First-principles data

Mo₃Si (space group Pm3̄n), diffusion of interstitial P, highest-lying saddle configuration for diffusion in 3D, phosphorus neighboured by 5 Mo and 2 Si, host molybdenum dislodged from lattice sites by DFT (r2SCAN) => shortest P-Mo interatomic distance 2.14 angstrom, shortest P-Si interatomic distance 2.16 angstrom, distance from P to the nearest ideal Mo lattice site (vacant) 1.34 angstrom, jump length λ of the phosphorus atom 1.07 angstrom